Computed values

| formula | space group | theory | bulk modulus K [GPa] |
|---|---|---|---|
| NbIr2Ni | Cmcm | MACE-MPA-0 (machine-learned potential) | 306 |
| AgLuOSe | P4/nmm | DFT (r2SCAN) | 90 |
| CaPb₂Te₃ | C2/m | PET-MAD-S 1.6 (machine-learned potential) | 39 |
| Al₄CuRu₃ | P2/m | MACE-MPA-0 (machine-learned potential) | 156 |